Relaxed structures from a DFT study of interstitial Cu near the interface of amorphous Al2O3 on amorphous InGaZn4O7

They can include metastable forms and reference structures, such as a clean host or a free molecule. Learned potentials proposed many of the starting structures, and made any amorphous part.

A periodic cell (Al52CuGa11In11O155Zn44, net moment 1 μB), relaxed in r2SCAN:
274
Lattice="11 0 0 0 11 0 0 0 25.5228" pbc="T T T"
Al 3.621 1.353 0.045
Zn 3.57 4.396 0.054
Zn 0.555 1.331 0.229
O 5.52 3.895 0.161
O 8.557 7.747 0.167
Al 10.682 4.572 0.354
Zn 2.227 6.982 0.409
Zn 5.082 8.629 0.394
Ga 6.637 0.494 0.522
Zn 10.506 7.892 0.454
O 7 9.724 0.592
In 7.554 5.799 0.673
O 3.201 8.848 0.796
Zn 8.612 2.296 1.433
O 2.989 5.596 1.442
O 6.002 7.191 1.427
O 3.954 1.867 1.7
O 10.412 1.54 1.832
O 6.867 1.359 2.126
O 7.742 3.97 2.061
O 10.849 4.461 2.139
O 0.875 7.592 2.078
In 7.741 8.436 2.136
In 5.687 3.185 2.289
Zn 4.464 6.502 2.394
O 8.683 6.575 2.541
Zn 1.354 5.676 2.594
Zn 2.362 8.889 2.652
Zn 10.71 10.885 2.812
O 9.539 9.338 2.981
O 1.671 10.676 3.028
Ga 3.052 0.947 3.055
Zn 0.327 2.767 3.173
O 4.87 4.863 3.342
Zn 10.501 7.665 3.526
In 8.934 4.806 3.636
O 3.799 7.895 3.626
O 6.958 9.557 3.684
Zn 6.337 0.588 3.841
O 2.156 2.425 3.799
O 4.418 10.956 3.791
O 5.448 2.472 4.417
O 1.936 5.46 4.459
Zn 5.236 8.976 4.452
Ga 8.664 9.995 4.639
O 10.185 3.353 4.707
In 3.411 3.841 4.693
O 10.293 0.151 4.804
Zn 5.733 5.774 4.844
O 0.962 8.391 4.819
O 9.941 6.332 5.035
Zn 2.621 7.273 5.085
Zn 1.067 10.349 5.196
O 7.556 5.017 5.27
O 7.672 0.425 5.365
Zn 4.355 0.627 5.646
O 6.364 7.399 5.598
In 0.356 4.825 5.768
Zn 9.442 1.596 5.886
Ga 8.145 6.857 5.924
O 8.928 8.659 5.895
O 2.497 0.31 6.129
O 4.656 4.673 6.106
In 6.461 3.261 6.171
O 4.997 9.778 6.226
In 10.814 7.992 6.578
O 1.862 3.602 6.664
O 3.298 7.702 6.837
Zn 6.634 10.777 6.899
Zn 1.526 1.674 6.976
O 5.449 1.465 7.071
O 8.216 2.489 7.129
Zn 5.375 8.129 7.249
Zn 2.957 9.641 7.294
O 0.579 6.198 7.441
O 0.873 9.536 7.425
O 10.724 1.5 7.576
O 8.677 6.813 7.761
Zn 4.668 5.109 7.986
O 6.236 4.023 8.229
Zn 2.359 6.807 8.227
O 6.737 9.579 8.413
Zn 9.704 2.887 8.507
Ga 1.979 3.846 8.524
Zn 4.233 1.214 8.551
O 5.568 6.742 8.586
Zn 0.063 10.844 8.578
Zn 6.984 2.31 8.74
Zn 7.287 5.602 8.832
O 2.573 2.134 8.909
Zn 10.23 5.732 8.91
O 3.86 10.327 8.915
In 8.335 8.462 9.116
O 3.121 5.121 9.174
O 0.395 4.016 9.412
O 8.791 4.467 9.356
O 9.509 10.115 9.636
O 5.679 1.404 9.94
O 2.376 7.692 9.885
Zn 5.688 10.251 10.022
O 8.556 2.031 10.052
O 1.132 10.976 10.235
O 10.41 7.14 10.253
Zn 5.527 7.268 10.431
O 7.503 7.074 10.462
In 2.8 9.62 10.615
Ga 8.54 0.344 10.744
In 2.135 1.698 10.959
Ga 1.056 7.25 11.047
Ga 8.419 3.668 11.076
Zn 3.441 5.116 11.213
O 4.741 8.856 11.181
Zn 10.756 9.934 11.327
O 7.153 10.362 11.331
Ga 5.405 2.484 11.383
O 6.602 3.912 11.374
Zn 0.368 4.382 11.353
O 3.707 3.198 11.581
Zn 8.972 6.949 11.739
O 3.43 0.287 11.824
O 9.577 4.927 11.853
O 1.177 8.81 12.021
O 0.693 2.636 12.148
O 1.652 5.756 12.067
O 4.889 6.154 12.125
O 9.722 0.343 12.158
O 9.396 8.641 12.658
Zn 6.551 5.253 12.806
O 8.473 2.619 12.895
Zn 4.815 8.177 12.944
Zn 7.814 9.678 13.014
O 5.603 1.607 13.127
Ga 10.17 1.891 13.055
Al 4.079 0.537 13.406
O 8.014 6.242 13.633
Zn 0.021 8.622 13.666
Zn 9.639 5.242 13.796
O 2.944 7.532 13.859
Zn 4.314 3.227 14.039
Cu 4.507 6.038 14.047
Al 1.867 6.062 13.984
Ga 7.135 2.311 14.119
Zn 1.523 2.689 14.129
O 6.417 8.417 14.109
O 2.704 4.439 14.223
O 0.158 6.711 14.23
O 3.157 1.655 14.31
O 4.244 9.957 14.311
O 0.139 1.252 14.424
O 10.628 3.801 14.42
O 6.256 3.979 14.376
O 7.222 10.751 14.594
O 1.246 9.651 14.828
Al 2.84 8.914 14.945
Al 7.59 7.332 14.978
Al 5.827 9.821 15.263
Al 0.355 0.004 15.558
O 7.844 1.909 15.807
O 4.348 5.695 15.929
O 9.066 7.79 15.885
Al 8.152 0.203 16.009
O 1.79 6.006 15.961
O 9.709 10.399 15.957
Al 10.784 3.797 16.141
Al 2.918 4.415 16.133
Al 5.955 4.734 16.066
Al 0.146 6.743 16.051
O 4.581 3.267 16.161
O 6.756 6.397 16.192
O 1.505 3.23 16.27
O 5.329 0.172 16.553
O 10.136 5.428 16.648
O 3.187 8.388 16.583
O 6.42 8.933 16.691
O 7.433 4.186 17.013
Al 9.731 8.963 16.996
O 0.891 0.525 17.069
Al 4.837 1.798 17.111
O 0.345 8.216 17.07
O 9.87 2.89 17.275
Al 3.488 6.513 17.389
Al 1.617 1.978 17.546
Al 7.979 2.548 17.548
Al 8.606 5.364 17.602
O 7.741 0.029 17.746
Al 6.422 7.458 17.77
Al 1.924 8.665 17.846
O 3.29 1.527 17.94
O 3.072 4.755 17.895
Al 6.089 10.259 17.997
O 6.169 2.357 18.195
O 5.027 6.52 18.377
O 7.784 6.609 18.556
O 2.424 7.204 18.629
O 9.476 9.438 18.684
O 2.241 10.046 18.843
O 1.113 2.946 18.929
O 8.787 1.914 19.116
Al 10.212 3.078 19.131
O 9.184 4.585 19.148
O 5.932 8.806 19.051
O 5.11 0.15 19.34
Al 8.946 0.151 19.264
Al 3.348 0.352 19.272
Al 2.519 4.202 19.47
Al 5.747 3.102 19.723
O 6.457 4.701 20.047
O 3.946 3.115 20.081
O 1.137 5.295 20.065
Al 5.19 5.938 20.052
O 0.732 8.417 20.136
Al 10.004 8.514 20.08
Al 8.17 5.636 20.181
O 10.681 0.26 20.264
Al 2.026 6.964 20.341
Al 1.19 10.149 20.434
O 9.319 7.011 20.473
O 3.569 5.586 20.614
Al 5.03 8.648 20.574
O 7.755 10.797 20.565
O 2.451 0.428 20.8
Al 6.115 0.356 20.909
O 10.549 3.025 20.953
O 3.301 8.341 20.98
O 5.903 2.084 21.152
O 5.857 7.158 21.167
Al 0.586 4.361 21.43
Al 10.749 1.426 21.687
O 9.535 9.198 21.658
O 5.293 9.98 21.667
Al 4.237 2.645 21.844
O 2.209 3.753 22.039
O 8.373 5.554 22.039
O 1.833 6.638 22.141
Al 9.03 7.3 22.206
Al 8.406 10.478 22.242
O 0.952 10.073 22.365
O 9.233 1.126 22.529
Al 3.293 5.338 22.511
Al 2.353 0.323 22.6
O 3.966 1.15 22.765
O 4.72 4.096 22.799
Al 2.972 8.072 22.76
O 1.073 1.621 22.939
O 6.83 0.329 22.976
O 10.794 4.809 22.963
O 7.627 7.959 22.994
O 4.215 6.833 23.145
Al 5.977 7.221 23.082
Al 8.96 4.577 23.349
O 10.442 7.492 23.279
O 7.553 3.379 23.39
Al 10.617 9.31 23.392
Al 5.064 10.556 23.399
O 3.257 9.844 23.492
Al 7.896 1.661 23.558
Al 0.827 6.354 23.673
Al 1.653 3.265 23.784
O 8.959 9.949 23.908
Al 6.04 4.221 23.997
O 2.282 5.088 24.083
O 5.751 8.866 24.103
O 6.54 5.884 24.197
O 1.946 7.858 24.238
Al 7.696 8.886 24.569
O 3.042 2.742 24.748
Al 2.119 9.568 25.026
O 5.047 0.411 25.083
O 0.406 3.158 25.113
O 9.075 4.724 25.127
O 0.297 9.53 25.096
O 8.003 1.471 25.28
O 0.34 6.139 25.43
O 2.174 0.328 25.484

A periodic cell (Al52CuGa11In11O155Zn44, charge +2, net moment 1 μB), relaxed in r2SCAN:
274
Lattice="11 0 0 0 11 0 0 0 25.5228" pbc="T T T"
Al 3.61 1.339 0.034
Zn 3.531 4.359 0.055
Zn 0.546 1.32 0.199
O 5.489 3.871 0.175
O 8.55 7.736 0.184
Al 10.668 4.559 0.358
Zn 2.235 6.952 0.384
Zn 5.08 8.635 0.41
Ga 6.634 0.486 0.518
Zn 10.502 7.882 0.456
O 6.99 9.715 0.593
In 7.555 5.809 0.683
O 3.193 8.825 0.79
Zn 8.606 2.311 1.403
O 2.979 5.579 1.441
O 6.011 7.192 1.446
O 3.931 1.883 1.687
O 10.413 1.562 1.827
O 6.866 1.371 2.113
O 7.751 3.984 2.069
O 0.87 7.59 2.093
In 7.743 8.447 2.138
O 10.838 4.459 2.152
In 5.692 3.191 2.264
Zn 4.449 6.509 2.372
Zn 1.343 5.684 2.58
O 8.705 6.603 2.583
Zn 2.354 8.89 2.619
Zn 10.691 10.896 2.766
Ga 3.048 0.959 3.035
O 9.542 9.358 2.973
O 1.664 10.685 3.018
Zn 0.334 2.765 3.172
O 4.879 4.876 3.316
Zn 10.487 7.675 3.519
In 8.957 4.809 3.631
O 3.798 7.91 3.606
O 6.964 9.598 3.667
Zn 6.329 0.619 3.832
O 2.162 2.426 3.82
O 4.406 10.978 3.791
O 5.463 2.502 4.383
O 1.954 5.463 4.444
Zn 5.244 8.994 4.399
In 3.444 3.85 4.649
Ga 8.667 10.028 4.618
O 10.216 3.374 4.724
O 10.304 0.181 4.786
Zn 5.767 5.766 4.802
O 0.958 8.408 4.83
O 9.966 6.336 5.047
Zn 2.621 7.29 5.054
Zn 1.085 10.369 5.084
O 7.688 0.47 5.34
O 7.582 5.013 5.266
O 6.396 7.399 5.528
Zn 4.325 0.591 5.651
In 0.388 4.845 5.752
Zn 9.455 1.603 5.89
Ga 8.168 6.872 5.89
O 8.94 8.681 5.861
O 2.46 0.278 6.129
O 4.668 4.679 6.075
In 6.472 3.262 6.152
O 5.045 9.781 6.187
In 10.811 8.001 6.577
O 1.848 3.605 6.673
O 3.297 7.715 6.806
Zn 6.645 10.824 6.867
O 5.422 1.494 7.016
Zn 1.533 1.683 6.951
O 8.237 2.501 7.133
Zn 5.354 8.13 7.15
Zn 2.905 9.63 7.299
O 0.605 6.196 7.425
O 0.875 9.456 7.547
O 10.746 1.509 7.592
O 8.748 6.862 7.725
Zn 4.708 5.145 7.944
O 6.277 4.061 8.201
Zn 2.364 6.837 8.214
O 6.8 9.71 8.419
Zn 4.253 1.246 8.529
Zn 9.748 2.905 8.518
Ga 2.002 3.863 8.523
O 5.646 6.784 8.476
Zn 0.106 10.859 8.593
Zn 7.038 2.367 8.741
Zn 7.348 5.631 8.781
O 2.598 2.16 8.93
Zn 10.291 5.759 8.927
O 3.86 10.365 8.851
In 8.344 8.515 9.047
O 3.161 5.145 9.123
O 8.842 4.498 9.343
O 0.446 4.056 9.453
O 9.561 10.115 9.648
O 5.724 1.45 9.895
O 2.451 7.699 9.884
Zn 5.723 10.313 10.012
O 8.626 2.074 10.068
O 1.136 0.005 10.283
O 10.498 7.157 10.264
Zn 5.572 7.308 10.312
O 7.563 7.111 10.383
In 2.834 9.667 10.559
Ga 8.572 0.363 10.675
In 2.162 1.738 10.975
Ga 8.463 3.727 11.08
Zn 3.516 5.171 11.142
Ga 1.137 7.267 11.055
O 4.777 8.906 11.089
O 7.191 10.415 11.324
Ga 5.457 2.509 11.351
O 6.647 3.938 11.362
Zn 0.418 4.432 11.402
Zn 10.802 9.922 11.351
O 3.769 3.26 11.61
O 3.533 0.35 11.723
Zn 9.004 6.978 11.677
O 9.617 4.99 11.861
O 4.955 6.221 11.921
O 0.67 2.64 12.133
O 1.75 5.795 12.102
O 1.268 8.811 12.054
O 9.666 0.299 12.205
Zn 6.48 5.355 12.739
O 9.439 8.62 12.665
Zn 4.707 8.033 12.751
O 8.503 2.695 12.907
Ga 10.156 1.884 13.032
Zn 8.064 9.923 12.977
O 5.662 1.636 13.099
Al 4.117 0.6 13.338
O 7.989 6.281 13.623
Zn 0.046 8.584 13.68
Zn 9.641 5.31 13.81
Zn 4.249 3.314 13.855
Al 2.018 6.071 14.009
O 3.188 7.5 14.047
Ga 7.111 2.452 14.083
Zn 1.484 2.73 14.133
O 3.125 1.725 14.155
O 6.067 8.222 14.237
O 6.146 4.081 14.305
O 2.726 4.46 14.292
O 0.33 6.738 14.332
O 4.209 10.071 14.265
O 10.688 3.914 14.426
O 0.058 1.335 14.475
O 7.218 10.51 14.613
O 1.216 9.729 14.733
Al 2.826 9.077 14.904
Al 7.551 7.355 14.961
Cu 4.868 7.01 15.151
Al 5.713 9.809 15.29
Al 0.31 0.028 15.543
O 7.755 1.862 15.745
O 8.914 7.814 15.937
O 9.684 10.392 15.933
Al 8.095 0.15 15.987
O 4.581 3.197 16.132
Al 10.791 3.798 16.143
Al 5.907 4.615 16.066
O 4.307 5.571 16.144
O 1.926 5.987 16.146
O 6.512 6.414 16.07
Al 0.321 6.699 16.145
Al 2.929 4.3 16.178
O 1.487 3.183 16.295
O 5.331 0.166 16.549
O 3.184 8.645 16.536
O 10.203 5.453 16.689
O 6.268 8.881 16.728
O 7.466 4.214 16.914
O 0.354 8.24 17.034
Al 9.718 8.953 16.98
O 0.882 0.489 17.059
Al 4.825 1.765 17.128
O 9.817 2.926 17.25
Al 7.967 2.54 17.499
Al 1.597 1.933 17.583
Al 8.679 5.308 17.631
Al 3.397 6.257 17.61
O 7.713 10.974 17.725
Al 1.96 8.716 17.801
Al 6.354 7.461 17.858
O 3.278 1.499 17.957
O 3.049 4.553 18.015
Al 6.059 10.231 18.012
O 6.173 2.387 18.17
O 4.974 6.501 18.48
O 7.743 6.543 18.472
O 2.377 7.225 18.622
O 9.48 9.422 18.672
O 2.216 10.039 18.888
O 1.059 2.864 18.976
O 8.771 1.874 19.063
O 5.949 8.793 19.11
Al 10.183 3.032 19.153
O 9.16 4.548 19.179
Al 8.935 0.118 19.254
O 5.109 0.151 19.34
Al 3.337 0.341 19.31
Al 2.483 4.091 19.628
Al 5.75 3.055 19.737
O 6.441 4.663 20.066
O 1.086 5.283 20.06
Al 5.163 5.881 20.136
Al 9.971 8.501 20.082
O 3.955 3.02 20.153
Al 8.125 5.603 20.193
O 0.694 8.392 20.177
O 10.66 0.246 20.275
Al 1.956 6.963 20.349
O 9.223 7.017 20.446
Al 1.165 10.131 20.458
O 3.533 5.516 20.637
Al 5.013 8.6 20.606
O 7.757 10.768 20.564
O 2.437 0.411 20.831
Al 6.121 0.307 20.918
O 10.487 3.015 20.978
O 3.284 8.293 20.985
O 5.961 2.045 21.165
O 5.843 7.114 21.206
Al 0.495 4.384 21.439
Al 10.733 1.413 21.698
O 9.514 9.171 21.666
O 5.274 9.949 21.673
Al 4.329 2.574 21.887
O 2.12 3.772 22.004
O 8.353 5.537 22.041
O 1.8 6.617 22.148
Al 8.998 7.291 22.203
Al 8.402 10.461 22.249
O 0.932 10.058 22.384
O 9.217 1.107 22.536
Al 3.247 5.304 22.519
Al 2.341 0.301 22.619
O 3.98 1.104 22.79
O 4.699 4.06 22.818
Al 2.95 8.04 22.767
O 6.82 0.295 22.982
O 1.06 1.603 22.95
O 10.743 4.811 22.988
O 7.604 7.933 23.016
Al 5.953 7.197 23.116
O 4.189 6.795 23.16
O 10.412 7.474 23.284
O 7.524 3.364 23.406
Al 8.92 4.571 23.369
Al 10.602 9.29 23.403
Al 5.051 10.523 23.411
O 3.241 9.815 23.499
Al 7.878 1.645 23.552
Al 0.791 6.338 23.679
Al 1.622 3.247 23.765
O 8.95 9.93 23.918
Al 6.017 4.203 24.021
O 2.249 5.059 24.086
O 5.729 8.841 24.116
O 6.527 5.862 24.225
O 1.917 7.839 24.24
Al 7.687 8.871 24.575
O 3.019 2.717 24.724
Al 2.105 9.549 25.025
O 5.037 0.386 25.099
O 0.388 3.147 25.112
O 0.284 9.517 25.112
O 9.052 4.706 25.15
O 8.002 1.457 25.275
O 0.326 6.127 25.446
O 2.165 0.308 25.492

A periodic cell (Al52CuGa11In11O155Zn44, charge +2, net moment 1 μB), relaxed in r2SCAN:
274
Lattice="11 0 0 0 11 0 0 0 25.5228" pbc="T T T"
Al 3.626 1.359 0.046
Zn 3.558 4.388 0.055
Zn 0.559 1.337 0.201
O 5.516 3.902 0.182
O 8.56 7.748 0.19
Al 10.683 4.58 0.363
Zn 2.255 6.965 0.387
Zn 10.517 7.899 0.443
Zn 5.094 8.652 0.408
Ga 6.656 0.506 0.518
O 7.008 9.734 0.603
In 7.56 5.819 0.673
O 3.211 8.84 0.805
Zn 8.627 2.333 1.412
O 2.993 5.592 1.455
O 6.025 7.202 1.451
O 3.947 1.898 1.703
O 10.428 1.575 1.838
O 6.882 1.389 2.12
O 7.757 4.002 2.078
O 0.881 7.603 2.089
In 7.756 8.456 2.137
O 10.844 4.478 2.16
In 5.698 3.197 2.267
Zn 4.467 6.517 2.375
Zn 1.351 5.704 2.583
O 8.736 6.626 2.605
Zn 2.36 8.896 2.633
Zn 10.716 10.908 2.781
Ga 3.057 0.962 3.042
O 9.549 9.377 2.975
O 1.678 10.69 3.041
Zn 0.345 2.784 3.173
O 4.897 4.879 3.325
Zn 10.486 7.679 3.502
In 8.962 4.824 3.639
O 3.804 7.902 3.62
O 6.968 9.582 3.679
Zn 6.35 0.593 3.808
O 2.168 2.437 3.822
O 4.426 10.969 3.772
O 5.431 2.482 4.413
Zn 5.235 9.004 4.4
O 1.947 5.471 4.454
In 3.441 3.87 4.64
Ga 8.682 10.024 4.62
O 10.217 3.384 4.73
O 10.314 0.182 4.797
Zn 5.767 5.782 4.815
O 0.967 8.401 4.811
O 9.965 6.341 5.075
Zn 2.628 7.289 5.069
Zn 1.091 10.368 5.139
O 7.688 0.459 5.335
O 7.581 5.017 5.276
O 6.401 7.407 5.55
Zn 4.379 0.657 5.616
In 0.379 4.865 5.773
Zn 9.456 1.622 5.856
Ga 8.17 6.883 5.914
O 8.947 8.681 5.868
O 2.511 0.341 6.102
In 6.468 3.271 6.146
O 4.665 4.685 6.077
O 5.011 9.787 6.193
In 10.82 8.006 6.559
O 1.84 3.653 6.694
O 3.3 7.707 6.83
Zn 1.564 1.725 6.933
Zn 6.659 10.78 6.855
O 5.471 1.474 7.054
O 8.226 2.485 7.119
Zn 5.388 8.132 7.17
Zn 2.98 9.658 7.217
O 0.9 9.53 7.412
O 0.571 6.225 7.475
O 10.762 1.547 7.555
O 8.718 6.855 7.757
Zn 4.68 5.123 7.951
O 6.243 4.021 8.212
Zn 2.349 6.868 8.244
O 6.807 9.617 8.382
Zn 4.238 1.246 8.521
Zn 9.727 2.896 8.472
Ga 1.982 3.897 8.546
O 5.638 6.753 8.481
Zn 0.101 10.875 8.495
Zn 6.982 2.29 8.69
Zn 7.322 5.607 8.737
O 3.871 10.354 8.832
O 2.599 2.186 8.904
Zn 10.267 5.778 8.988
O 3.14 5.189 9.139
In 8.337 8.451 9.154
O 8.822 4.468 9.27
O 0.44 4.087 9.493
O 9.58 10.104 9.596
O 5.719 1.372 9.907
O 2.221 7.758 9.903
Zn 5.686 10.236 9.94
O 8.613 2.012 10.057
O 1.172 0.034 10.175
Zn 5.556 7.224 10.331
O 10.311 7.151 10.412
O 7.526 7.045 10.46
In 2.823 9.652 10.513
Ga 8.528 0.293 10.628
In 2.17 1.749 10.959
Ga 8.424 3.693 10.962
O 4.728 8.844 11.048
Ga 0.991 7.264 11.143
Zn 3.443 5.141 11.174
Zn 10.875 10.039 11.219
O 7.203 10.238 11.223
Ga 5.417 2.449 11.349
O 6.636 3.843 11.355
O 3.732 3.216 11.534
Zn 0.408 4.384 11.469
O 3.465 0.29 11.729
O 9.574 4.842 11.833
O 4.902 6.177 11.92
Zn 8.873 6.85 11.873
O 0.606 2.544 12.109
O 1.705 5.793 12.109
O 1.003 8.819 12.118
O 9.587 0.139 12.198
Zn 6.348 5.23 12.739
Zn 4.73 8.027 12.749
Ga 10.135 1.716 12.993
Zn 7.857 9.864 12.983
O 5.624 1.558 13.079
O 8.531 2.655 13.051
Al 4.053 0.567 13.339
O 8.943 8.322 13.362
O 7.919 5.998 13.594
Zn 9.255 4.658 13.769
Zn 10.848 8.605 13.758
Zn 4.256 3.261 13.993
Al 2.033 6.098 14.047
O 3.231 7.514 14.023
O 3.068 1.724 14.113
Ga 7.068 2.286 14.139
Zn 1.435 2.749 14.155
O 6.172 8.296 14.158
O 6.155 3.967 14.314
O 2.758 4.478 14.282
O 4.189 10.068 14.29
O 0.44 6.866 14.373
O 0.015 1.32 14.483
O 10.815 4.015 14.482
O 7.172 10.676 14.616
Al 7.81 7.404 14.733
O 1.195 9.738 14.733
Al 2.796 9.049 14.912
Cu 4.995 7.053 15.092
Al 5.714 9.854 15.286
Al 0.302 0.021 15.565
O 7.78 1.881 15.824
O 6.626 6.48 15.944
O 9.669 10.362 15.95
Al 8.099 0.163 16.043
Al 5.987 4.691 16.026
O 4.584 3.221 16.137
O 4.383 5.622 16.099
Al 0.355 6.746 16.143
O 8.964 7.714 16.058
Al 10.873 3.876 16.203
Al 2.977 4.342 16.184
O 1.977 6.007 16.155
O 1.548 3.203 16.305
O 3.181 8.612 16.544
O 5.33 0.216 16.564
O 6.249 8.933 16.713
O 10.302 5.49 16.775
O 7.529 4.286 16.889
Al 9.735 8.933 17.023
O 0.882 0.518 17.067
O 0.389 8.271 17.075
Al 4.851 1.813 17.163
O 9.872 2.959 17.251
Al 8.015 2.626 17.514
Al 1.617 1.953 17.587
Al 8.722 5.415 17.613
Al 3.433 6.339 17.553
Al 6.395 7.505 17.811
Al 1.98 8.738 17.831
O 7.715 10.959 17.767
O 3.296 1.534 17.975
O 3.112 4.62 18.004
Al 6.051 10.261 18.016
O 6.206 2.457 18.181
O 5.016 6.542 18.435
O 7.752 6.593 18.493
O 2.422 7.251 18.64
O 9.507 9.447 18.701
O 2.245 10.075 18.899
O 1.092 2.912 18.969
O 8.806 1.899 19.052
Al 10.211 3.074 19.146
O 5.956 8.826 19.103
O 9.162 4.578 19.159
Al 8.947 0.14 19.261
O 5.128 0.198 19.349
Al 3.356 0.381 19.326
Al 2.519 4.141 19.593
Al 5.769 3.103 19.753
O 6.457 4.708 20.074
O 1.123 5.307 20.067
Al 5.186 5.935 20.1
Al 10.006 8.525 20.101
O 3.971 3.059 20.153
Al 8.143 5.635 20.187
O 0.729 8.42 20.19
O 10.686 0.271 20.291
Al 1.997 6.986 20.356
O 9.26 7.037 20.456
Al 1.19 10.16 20.469
O 3.566 5.558 20.636
Al 5.035 8.64 20.607
O 7.78 10.806 20.584
O 2.457 0.445 20.846
Al 6.142 0.347 20.921
O 10.515 3.044 20.974
O 3.308 8.331 20.999
O 5.97 2.082 21.178
O 5.861 7.153 21.201
Al 0.538 4.399 21.441
Al 10.753 1.443 21.703
O 9.54 9.196 21.683
O 5.295 9.989 21.678
Al 4.324 2.609 21.89
O 2.158 3.79 22.028
O 8.376 5.559 22.043
O 1.828 6.639 22.156
Al 9.021 7.308 22.209
Al 8.424 10.489 22.262
O 0.959 10.079 22.399
Al 3.277 5.334 22.522
Al 2.359 0.328 22.633
O 9.242 1.135 22.551
O 3.994 1.137 22.805
O 4.716 4.087 22.828
Al 2.972 8.069 22.775
O 6.841 0.324 23.002
O 1.076 1.63 22.965
O 10.775 4.827 22.992
O 7.627 7.954 23.019
Al 5.974 7.223 23.108
O 4.212 6.825 23.168
O 10.433 7.494 23.297
O 7.547 3.389 23.411
Al 8.949 4.59 23.366
Al 10.621 9.313 23.406
Al 5.072 10.556 23.416
O 3.264 9.842 23.515
Al 7.9 1.672 23.562
Al 0.816 6.358 23.682
Al 1.643 3.274 23.778
O 8.969 9.952 23.93
Al 6.039 4.226 24.018
O 2.277 5.089 24.099
O 5.754 8.868 24.12
O 6.542 5.886 24.223
O 1.938 7.863 24.249
Al 7.702 8.891 24.578
O 3.034 2.741 24.745
Al 2.125 9.569 25.037
O 5.055 0.411 25.111
O 0.406 3.168 25.126
O 0.301 9.54 25.12
O 9.07 4.727 25.152
O 8.022 1.485 25.287
O 2.183 0.327 25.513
O 0.345 6.145 25.45
